Calculated properties

triclinic Sn3SeO6 (space group P-1, No. 2)
functional: rev-vdW-DF2
theoretical band gap: 1.5 eV

P-AlTi3C, at 4 GPa
functional: GGA-PBE
theoretical band gap: 0.0 eV

monoclinic HfSiO4 (space group P2, No. 3)
functional: PW91
theoretical band gap: 4.8 eV
expt.: HfSiO4 (amorphous): band gap 6.0 eV

tetragonal TeSe2 (space group P43212, No. 96)
functional: HSE06@PBE
theoretical band gap: 1.0 eV

rhombohedral PdCoMn2Sb2 (space group R3m, No. 160)
functional: GGA-PBE
theoretical band gap: 0.0 eV

Lu2O3 (space group Ia-3)
functional: GGA-PBEsol
remark: doubtful
theoretical band gap: 3.5 eV
expt.: band gap 5.5 eV

monoclinic Al2Sc2InYN6 (space group C2, No. 5), ε_[010] = +1.6%, uniaxial
functional: RPBE
theoretical band gap: 1.6 eV

orthorhombic PdBa2O3 (space group Immm, No. 71), -1.5% biaxial strain parallel to (001)
functional: GGA-PBEsol
theoretical band gap: 0.0 eV

Pt8GeSi3 (space group P2/m), -0.5% biaxial strain in the (001) plane
functional: DFT-LDA
theoretical band gap: 0.0 eV

monoclinic Sn2NiCuAg4 (space group Pm, No. 6), -3.6% biaxial strain parallel to (001)
functional: DFT-LDA
theoretical band gap: 0.0 eV

tetragonal PtFe2Ru (space group P4/mmm, No. 123), -0.5% biaxial strain parallel to (001)
functional: GGA-PBEsol
theoretical band gap: 0.0 eV

TiGe (space group F-43m)
functional: GW (G₀W₀@PBE)
theoretical band gap: 0.5 eV

rhombohedral MoZrC2 (space group R-3m, No. 166), with the lattice vectors of ZrNbC2
functional: SCAN
theoretical band gap: 0.0 eV

SnGeTe2, 2D slab
functional: HSE06 hybrid DFT
theoretical band gap: 0.9 eV

rhombohedral NbBiLi2O6 (space group R-3, No. 148)
functional: HSE06 hybrid DFT
theoretical band gap: 2.5 eV

Ni4InBi (space group P-6m2), at 8 GPa
functional: rSCAN
theoretical band gap: 0.0 eV

hexagonal BeNaAs (space group P63/mmc, No. 194)
functional: GGA-PBE
theoretical band gap: 1.3 eV

Ag2Au (space group P63/mmc), at 6 GPa
functional: r2SCAN meta-GGA
theoretical band gap: 0.0 eV

CaCl2-type CaBr2 (space group Pnnm)
functional: GGA-PBEsol
theoretical band gap: 4.5 eV

TiPdGe (space group P-62m), -3% uniaxial strain along [11-20]
functional: vdW-DF-cx
theoretical band gap: 0.0 eV

tetragonal GaNaH4 (space group P42/nmc, No. 137)
functional: HSE06@PBE
theoretical band gap: 4.7 eV

Ca2NH (space group P-3m1), +4.5% shear strain between [11-20] and [1-100]
functional: GW (G₀W₀@PBE)
theoretical band gap: 2.4 eV

CdZnS2 (space group P3m1)
functional: B3LYP
theoretical band gap: 2.7 eV

monoclinic Al2Ga2InSb5 (space group Cm, No. 8), +2.4% (010) biaxial strain, out-of-plane dimension fixed
functional: GGA-PBE
theoretical band gap: 0.0 eV